Calculated properties

1. Ti4Si3Ge (P2/m), -1% (001) biaxial strain: PBE lattice constant a 4.330 Å, lattice constant b 3.616 Å, lattice constant c 7.657 Å, density 4.838 g/cm³, mean distance to the nearest neighbour 2.620 Å, shortest distance from Ge to its first shell of neighbours 2.672 Å
2. ZrTiO4 (P2/c), +2.4% biaxial strain in the (001) plane: PBEsol lattice constant a 5.608 Å, lattice constant b 5.626 Å, lattice constant c 5.642 Å, density 4.335 g/cm³, mean distance to the nearest neighbour 1.981 Å, shortest distance from Zr to its first shell of neighbours 2.072 Å; vs measured: unstrained ZrTiO4 (orthorhombic, Pbcn): density 5.15 g/cm³ (theoretical density from unit cell)
3. TaLaCa2O6 (Pmm2), at 2 GPa: r2SCAN lattice constant a 3.914 Å, lattice constant b 7.730 Å, lattice constant c 5.439 Å, density 5.005 g/cm³, mean distance to the nearest neighbour 2.056 Å, mean distance from the Ca site to its 8 nearest neighbours 2.702 Å
4. B1 AlP: PBEsol lattice constant a 5.034 Å, density 3.017 g/cm³, mean distance to the nearest neighbour 2.517 Å; vs measured: AlP (sphalerite, F-43m): density 2.36 g/cm³ (X-ray density)
5. Mo3WSe8 (Pmm2), +1.5% (010) biaxial strain: r2SCAN+rVV10 lattice constant a 3.360 Å, lattice constant b 13.02 Å, lattice constant c 5.821 Å, density 7.196 g/cm³, mean distance to the nearest neighbour 2.541 Å, shortest distance from W to its first shell of neighbours 2.537 Å
6. Ge4Si (Imma), -1% (010) biaxial strain: PBEsol lattice constant a 3.998 Å, lattice constant b 3.939 Å, lattice constant c 27.70 Å, density 4.851 g/cm³, mean distance to the nearest neighbour 2.409 Å, shortest distance from Ge to its first shell of neighbours 2.391 Å
7. NiCo3Fe4 (Cmmm), -0.5% (001) biaxial strain: PBEsol (remark: doubtful) lattice constant a 5.770 Å, lattice constant b 7.779 Å, lattice constant c 3.925 Å, longest distance from Fe to its first shell of neighbours 2.950 Å
8. MgZn3S4 (P3m1), +0.75% biaxial strain in the (0001) plane: PBEsol lattice constant a 3.860 Å, lattice constant c 12.53 Å, density 3.581 g/cm³, mean distance to the nearest neighbour 2.336 Å, shortest distance from Mg to its first shell of neighbours 2.400 Å, longest distance from Mg to its first shell of neighbours 2.455 Å
9. Cd2Ti2P3Cl3 (C2/m), at 1.5 GPa: PBE+D3(BJ) lattice constant a 16.90 Å, lattice constant b 3.559 Å, lattice constant c 6.566 Å, density 4.403 g/cm³, mean distance to the nearest neighbour 2.475 Å, shortest distance from P to its first shell of neighbours 2.366 Å
10. Sn5Ge4Si (Cm): r2SCAN lattice constant a 14.27 Å, lattice constant b 4.306 Å, lattice constant c 10.54 Å, density 5.360 g/cm³, mean distance to the nearest neighbour 2.547 Å, β of the conventional cell 119.2 °
11. SnCdO3 (C2/m), +2% (001) biaxial strain: LDA lattice constant a 14.20 Å, lattice constant b 3.325 Å, lattice constant c 6.019 Å, density 6.771 g/cm³, mean distance to the nearest neighbour 2.045 Å, shortest distance from O to its first shell of neighbours 1.973 Å; vs measured: unstrained SnCdO3 (perovskite type, Pnma): density 7.615 g/cm³ (X-ray cell volume)
12. AlBN2 (P-6m2): r2SCAN+rVV10 lattice constant a 2.860 Å, lattice constant c 6.902 Å, density 2.236 g/cm³, mean distance to the nearest neighbour 1.651 Å